Simulation summary

[DFT-PBE] Be3ZnO4 in Amm2: static dielectric constant = 8.7
[GFN1-xTB (tight binding)] HfTi5N6 in C2/m, +1.6% biaxial strain in the (010) plane: volume = 9.5 Å³/atom
[DFT-PBE] ordered SnS1.5Se0.5, isolated sheet, on the lattice of Mo2S3Se (remark: doubtful): work function = 5.47 eV
[r2SCAN+rVV10] VWN2Se2 in P4/mmm, tetragonal (remark: doubtful: the average over energy may be far from the value at the Fermi level itself, and can even change the other way): density of states within about 0.2 eV of the Fermi level = 0.397 states/eV per atom, spin polarisation near the Fermi level = 8.96 %